Compound; Space group; Case; Functional; Remark; Result
α-Al2O3; R-3c; C on O's site next to Ge on Al's site, charge -1, C1 symmetry, local vibrational mode: the 2nd highest of 2; DFT (r2SCAN); its lab check passed, but had no case like this; change in harmonic wavenumber when the defect's carbon-12 atom is replaced by carbon-13 -28.3 1/cm
Ga-Zn-O in the amorphous phase (Ga:Zn at. ratio 5:1); -; "Ga atom (neighbours O at 1.81, 1.90 and 1.94 Å; nearest metal Ga at 3.06 Å; 1.97 Å from the defect) with the most spin in its sphere at an O vacancy (charge +1; the missing O was bonded to 3 Ga; nearest metals Ga at 1.6 Å, Ga at 2.0 Å, Ga at 2.1 Å, Zn at 3.1 Å and Ga at 3.1 Å)"; DFT (r2SCAN); "not checked against measurements; a learned potential made the glass; this method's Ga and In couplings were 30 to 70% too small in two measured radicals; the isotropic part lacks core polarization; this form is never the stable one in HSE06"; "Fermi contact term of the ⁶⁹Ga nucleus 3205 MHz; smallest-magnitude ⁶⁹Ga A-tensor principal value 3131 MHz; principal ⁶⁹Ga HFCC (middle in magnitude) 3132 MHz; largest-magnitude principal value of the ⁶⁹Ga hyperfine tensor 3351 MHz"
α-cristobalite SiO2(101) with 4.9 single Si-OH groups per nm²; -; reaction O-H* + BBr3 → O-BBr2* + HBr (first ligand exchange), 1.63 nm² surface cell; HSE06-D3(BJ)//r²SCAN+rVV10; r2SCAN+rVV10 missed its lab check on barriers; "activation barrier from the adsorbed state 0.36 eV; energy of the transition state above the separated reactants -0.56 eV; activation energy of the reverse reaction starting from the adsorbed products 0.68 eV; Ea,overall incl. desorption (largest energy increase from any state to a later one) 0.45 eV"
O3 adsorbed on hydroxylated bixbyite Y2O3(111), with 3.1 bridging OH per nm²; -; coverage 0.52 per nm², intact; rev-vdW-DF2//r²SCAN+rVV10; "not checked against measurements; its spin isn't that in which it was relaxed; the gap nearly closes, so it's sensitive to the cell and method"; adsorption energy, defined as E(adsorbate/surface) − E(surface) − E(free adsorbate) -1.27 eV
niobium trialuminide; I4/mmm, No. 139; D022 structure, in tension along [110], other stresses relaxed; RPBE; the same calculation in r2SCAN missed its lab check; ideal tensile strength (first maximum of the true stress) 23.2 GPa
the gas-phase dissociative ionization e⁻ + SeO2Cl → SeOCl + O⁺ + 2 e⁻; -; -; PBE0-D3(BJ)//ωB97X-D3(BJ); not checked against measurements; thermochemical threshold at 0 K 16.21 eV
perovskite SrHfO3 with 6 Sr replaced by Ba in a supercell of 8 formula units; -; one quasi-random atomic arrangement, vanishing stress tensor, symmetry P2/m, pseudo-cubic axes a, b, c from shortest to longest; r²SCAN+rVV10; "not checked against measurements; its symmetry isn't settled"; "lattice parameter along the a axis 4.141 Å; unit cell parameter b 4.141 Å; lattice parameter c 4.159 Å; Vf.u. 71.30 Å3; mean interoctahedral B–X–B bond angle 172.7 °"
gaseous SiMe3(NH2)⁺; -; doublet, cation of: aminotrimethylsilane; ωB97X-D3(BJ); -; vibrational zero-point energy 3.699 eV